Calculated properties

As2LaTe2Y [Pmc2_1], (1+1) SL
functional: r²SCAN
mean nearest-neighbour (NN) distance of lanthanum for a coordination number of 9: 3.260 Å